DFT results

Formula; Symmetry; System; measured; Method; Remark; Result
(101) Ni2GeP surface; Pbcm; spin polarization neglected; -; DFT (r2SCAN); -; surface energy 1.30 J/m²
wurtzite LiBr; P63mc; -; LiBr (NaCl type, Fm-3m): formation enthalpy = -83.9 kcal/mol (298 K); r2SCANh; -; enthalpy of formation -1.78 eV atom⁻¹
(100) ordered Ta0.5Nb0.5Tc surface; Fm-3m; -; -; DFT (r2SCAN); -; vacuum work function 3.19 eV
strontium zirconium selenide (SrZrSe3); Pnma; -; -; DFT (r2SCAN); -; net spin moment 0.00 μB per atom
tetragonal PdO; P42/mmc; -; density = 8.31 g/cm³, cohesive energy = 741 kJ/mol, or 3.84 eV per atom (heats of formation); DFT (r2SCAN); -; "calculated density 8.13 g/cc; formation energy with respect to competing phases -128 meV/atom; cohesive energy 4.06 eV atom⁻¹; electronic density of states at the Fermi level N(E_F) 0.19 per eV per atom"
Ti3Nb2MoB4; Amm2; -; -; DFT (r2SCAN); -; enthalpy of formation -0.70 eV atom⁻¹
Zn3Ni2Mn4O12; C2/c; -; -; r2SCAN+U; -; net spin moment 0.48 μB per atom
CoV2Se4; C2/m; -; -; DFT (r2SCAN); the magnetic order is undecided; net spin moment 0.00 μB per atom
Th2RuSi3; Imm2; -; -; DFT (r2SCAN); -; "calculated density 8.73 g/cc; formation energy with respect to competing phases 57 meV/atom; cohesive energy 6.17 eV atom⁻¹; electronic density of states at the Fermi level N(E_F) 0.45 per eV per atom"
ordered CdTe0.2S0.8; I-4; -; CdTe0.2S0.8 (alloy, wurtzite, P63mc): optical gap = 2.0 eV (film, direct allowed transition, optical transmission); G0W0 from HSE06; -; "minimum direct G0W0 band gap (HSE06 starting point) 2.34 eV; minimum direct gap minus fundamental gap (G0W0 on HSE06) 0.00 eV"
GaAl3N4; Pm; -; -; DFT (r2SCAN); -; "shear modulus 128 GPa; elastic modulus 319 GPa"
Y4MnGa12; Im-3m; -; -; DFT (r2SCAN); -; net spin moment 0.14 μB per atom